{"compound": "Al2 Fe1 O6 Ru1", "space_group": "C2/m, monoclinic", "method": "PBEsol", "remark": "doubtful", "cell volume per atom [Å³/atom]": 11.3}
{"compound": "Co1 Li7 Mn4 O12", "space_group": "C2, monoclinic", "system": "-1% biaxial strain in the (001) plane", "method": "PET-OMat-S (machine-learned potential)", "remark": "not the ground state", "cell volume per atom [Å³/atom]": 8.7}
{"compound": "CdMnSe2", "space_group": "R-3m", "system": "-2.4% biaxial strain in the (0001) plane", "method": "PBEsol", "cell volume per atom [Å³/atom]": 20.2}
{"compound": "B2 nickel monoaluminide", "method": "PET-MAD-S 1.6 (machine-learned potential)", "remark": "without LO-TO splitting", "highest Γ-point phonon frequency [1/cm]": 303}
{"compound": "Gd2O2Se", "space_group": "P-3m1", "system": "+1.5% uniaxial strain along [0001], other dimensions held", "method": "HSE06", "net magnetic moment μ [μ_B/atom]": 2.80}
{"compound": "Li2 Nb1 O6 V1", "space_group": "R3, rhombohedral", "method": "PBEsol", "cell volume per atom [Å³/atom]": 9.9}
{"compound": "Ga1 Na1 Se2", "space_group": "P6̄m2, hexagonal", "system": "on the lattice of InGaSe2", "method": "LAK", "density of states within about 0.2 eV of the Fermi energy [states/eV per atom]": 0.587}
{"compound": "Ca2 Sb1", "space_group": "I4/mmm, tetragonal", "system": "on the lattice of La2Sb", "method": "PBEsol", "average nearest-neighbour interatomic distance [Å]": 3.284, "first-shell ⟨d⟩ at the Ca site [Å]": 3.300}
{"compound": "B2 MgAg", "system": "+1.5% biaxial strain in the (111) plane, other dimensions held", "method": "EAM (force field)", "remark": "without LO-TO splitting", "highest Γ-point phonon frequency [1/cm]": 233}
{"compound": "Ba2 H6 Pt1", "space_group": "Cmce, orthorhombic", "method": "HSE06@PBE", "calculated energy gap [eV]": 2.44}
{"compound": "Cd1 Co1 F6 Fe1", "space_group": "C2/c, monoclinic", "method": "PBE+U", "formation energy [eV/atom]": -2.47}
{"compound": "AlW6", "space_group": "Fmmm", "method": "LDA", "density of states within about 0.2 eV of the Fermi energy [states/eV per atom]": 0.505}